Calculated properties

CrTa2B6 in P6/mmm | r²SCAN | formation energy -0.60 eV per atom
U2CsSe6 in Immm | r²SCAN | calculated band gap 0.00 eV
zircon-type thorium germanate | GGA-PBE | density 6.95 g/cm³ | energy above competing phases -32 meV/atom | cohesive energy 6.52 eV/atom; vs experiment: density 7.08 g/cm³ (zircon (β), directly measured density)
Be2SeS in P-4m2 | r²SCAN | calculated least direct gap 3.22 eV
CdNaF3 in Im-3 | r²SCAN | density 4.37 g/cm³ | cohesive energy 3.57 eV/atom
Hf3As in C2/c | r²SCAN | bulk modulus 138 GPa
LiFeScS3 in P6322, transition: Néel | r2SCAN+rVV10 fit to orders | Curie-Weiss temperature by the fit to orders -627 K | magnon bandwidth by the fit to orders 51 meV | magnon speed by the fit to orders 16.0 km/s
Na3AgO2 in Ibam | r²SCAN | formation energy -1.18 eV per atom
NaRbCsSb in P-3m1 | HSEsol | calculated least direct gap 0.96 eV | calculated band gap with spin-orbit coupling 0.78 eV | density 3.59 g/cm³ | energy above competing phases 0 meV/atom
bismuth dioxide in C2/c | an optimally tuned hybrid (PBE-based, with a spin-orbit correction) | calculated excess of the least direct gap over the band gap, by the optimally tuned hybrid 0.08 eV
MgYbC3 in C2/m | r²SCAN | magnetic moment 0.00 μB per atom
CdNa2SiS4 in Pmn2_1 | r²SCAN | volume 24.4 Å³ per atom